We ran r2SCAN+U on monoclinic Sr2LaWO6 (C2/m, monoclinic) and found that its bulk over shear modulus is 3.09, its longitudinal sound speed is 5.37 km/s, its transverse sound speed is 2.55 km/s, its mean sound speed is 2.87 km/s, its Debye temperature is 346 K and its minimum lattice thermal conductivity is 0.95 W/(m K). When hexagonal BaCuBi (P6_3/mmc, hexagonal) is calculated with r2SCAN+rVV10, the bulk over shear modulus is 1.52, the longitudinal sound speed is 3.37 km/s, the transverse sound speed is 2.00 km/s, the mean sound speed is 2.21 km/s, the Debye temperature is 212 K and the minimum lattice thermal conductivity is 0.42 W/(m K).